LAK on r2SCAN geometries gives an O atom (bonded to 1 In, 1 Ga and 2 Zn at 1.88 to 2.27 Å) in a-InGaZnO4 obtained at a quenching rate of 3 K ps⁻¹ (defect-free quenched configuration #7) (remark: such values missed their lab check; a learned potential made the glass) an oxygen-17 quadrupolar coupling C_Q of -2.76 MHz.